DFT results

Q: What does SCAN+rVV10 give for PdAgF4 (C2/m)?
A: The ΔEf is -1.39 eV atom⁻¹.

Task: estimate the EAM (force field) result for ZrPd2Cu (I4/mmm) (remark: doubtful: it relaxed to a cell whose proportions differ from the given one's by over 8%).
Answer: cell volume per atom 16.1 Å³/atom